{"formula": "Sn3In2Pd3", "sg": "R-3m, #166", "xc": "MACE-MPA-0 (machine-learned potential)", "remark": "without LO-TO splitting", "top optical phonon [cm⁻¹]": 196}
{"formula": "Pb3Sn3STe5", "sg": "Cm, #8", "case": "biaxially strained by -2.4% in the (001) plane", "xc": "HSE06", "volume [Å³ per atom]": 31.8}
{"formula": "Li3SbSSe3", "sg": "R3m", "xc": "r2SCAN", "volume [Å³ per atom]": 31.3}
{"formula": "AlGaInTe3", "sg": "Cm, #8", "xc": "rev-vdW-DF2", "volume [Å³ per atom]": 32.5}
{"formula": "FeLiCs2Cl6", "sg": "Fm-3m, #225", "xc": "PBEsol", "remark": "not the ground state", "volume [Å³ per atom]": 25.0}
{"formula": "NiGaSi2O6", "sg": "R3", "case": "R3 order with 46% unlike pairs", "xc": "PBEsol", "volume [Å³ per atom]": 9.0}
{"formula": "CuPt6Fe", "sg": "P4/mmm, #123", "xc": "EAM (force field)", "volume [Å³ per atom]": 13.9}
{"formula": "FeCrV2", "sg": "Fm-3m, #225", "xc": "PET-OMAD-S (machine-learned potential)", "volume [Å³ per atom]": 11.6}
{"formula": "HgCd7SeTe7", "sg": "R3m, #160", "xc": "vdW-DF2", "remark": "doubtful: it includes the strain energy of another functional's geometry", "energy of formation [eV per atom]": -0.36}
{"formula": "CdAu2GeS4", "sg": "Pmn21, #31", "xc": "TPSSh", "calculated band gap [eV]": 1.86}
{"formula": "RhRuMnGe", "sg": "F-43m, #216", "xc": "PBEsol", "elastic constant C12 [GPa]": 190.5, "elastic constant C44 [GPa]": 124.3, "largest spin moment on one atom [μB]": 3.328, "magnetocrystalline anisotropy (positive for an easy axis) [meV/atom]": 0.000, "magnetocrystalline anisotropy per volume (positive for an easy axis) [MJ/m³]": 0.000, "orbital moment of the most magnetic element [μB]": 0.032}
{"formula": "Sc4ZrN5", "sg": "I4/m", "case": "-1% biaxial strain in the (100) plane", "xc": "PBEsol", "volume [Å³ per atom]": 11.1}